DFT results

According to r²SCAN, a periodically ordered alloy containing 1 C_Si per 8 Si lattice sites in Si (space group Fd-3m) (Si7C (P-43m), uncharged cell, pure shear stress on (111) along [11-2], other stresses zero) has an ε⊥ (normal to the slip plane) at shear strain γ = 1.4% of 0.0 %, an ε⊥ (normal to the slip plane) at shear strain γ = 3.5% of 0.0 %, an ε⊥ (normal to the slip plane) at shear strain γ = 7% of 0.1 %, an ε⊥ (normal to the slip plane) at shear strain γ = 10.5% of 0.1 %, an ε⊥ (normal to the slip plane) at shear strain γ = 14% of 0.1 % and an ε⊥ (normal to the slip plane) at shear strain γ = 17.5% of 0.1 %.